Computed values

RPBE gives CH2 on unpassivated, bare W(110) (coverage 0.88 per nm², intact) a shortest C_ads–W_surf bond distance of 2.22 Å.